DFT-PBEsol predicts that Na2ThP2 (P-3m1) has a calculated bandgap energy of 1.3 eV.
HSE06+D3 gives ZrS2Br2 (C2/m) (+1% biaxial strain in the (001) plane) a calculated bandgap energy of 2.4 eV.
DFT-PBEsol gives Pb3CdSnS5 (R3m) (uniaxial strain ∥ [0001]: -0.5%) a calculated bandgap energy of 0.2 eV.
DFT-HSE06 gives MoN2 (P63/mmc) (at 10 GPa) a calculated bandgap energy of 1.7 eV.